Calculated properties

the reaction MoBr4* + Si* → MoBr3* + SiBr* on the Mo(110) surface was studied in RPBE//rev-vdW-DF2 (remark: the barrier may be far too high, as the path may not begin at the reactant's lowest pose; only an estimate, as no saddle converged; a reactant or product has no intact minimum), where its Ea relative to separately adsorbed reactants equals 1.52 eV. the reaction CH3C(O)CHCCHCH* + O* → CH3C(O)CHCCHC* + OH* on the Ir(111) surface was studied in rev-vdW-DF2 (remark: this method missed its lab check), where its Ea relative to separately adsorbed reactants equals 1.28 eV. the reaction Ru(C2H5)Cp(CO)2* + O* → Ru(cyclo[CCHCHCHCH])(C2H5)(CO)2* + OH* on Ru(0001) was studied in optB88-vdW//rev-vdW-DF2 (remark: the same calculation in rev-vdW-DF2 missed its lab check), where its Ea relative to separately adsorbed reactants equals 1.21 eV. Within r2SCAN+rVV10//rev-vdW-DF2, the reaction BH3* + Cl* → BH2* + HCl* on Rh(111) precovered with 6.0 Cl per nm² (simulation cell of 1.01 nm² in the surface plane) (remark: the same calculation in rev-vdW-DF2 missed its lab check on clean surfaces' barriers; the barrier may be too high, as the path starts above the reactants' lowest state; the layer rearranges into a higher form than its reference, and a lower one may exist; only an estimate, as no saddle converged; the slab's lower magnetic state isn't used) is found to have an Ea relative to separately adsorbed reactants of 1.23 eV and a reverse reaction barrier with respect to separately adsorbed products of 0.90 eV. the reaction SiCl* + H* → HCl* + Si* on Si-terminated tetragonal MoSi2(112) precovered with 7.3 Si per nm² (1.24 nm² cell) was studied in rev-vdW-DF2 (remark: this method missed its lab check on clean surfaces' barriers; the surface itself rearranges; the layer rearranges into a lower form than its reference; the barrier may be too high, as the path starts above the reactants' lowest state; the search may have missed a lower arrangement of the layer), where its Ea relative to separately adsorbed reactants equals 1.85 eV and its reverse reaction barrier with respect to separately adsorbed products equals 0.49 eV. the Langmuir–Hinshelwood step Al(N(CH3)2)3* + TiI4* → Al(N(CH3)2)3I* + TiI3* on the Al-terminated Al3Ti(110) slab was studied in optB88-vdW//rev-vdW-DF2 (remark: the same calculation in rev-vdW-DF2 missed its lab check; close to its periodic image, so may depend on the cell's size; only an estimate, as no saddle converged), where its Ea relative to separately adsorbed reactants equals 0.97 eV.